DFT results

[LDA] ordered Ta₀.₇₅Nb₀.₂₅C (#12), uniaxially strained by +1.6% along [010], zero transverse strain: DOS within ~0.2 eV of EF = 0.349 states/eV per atom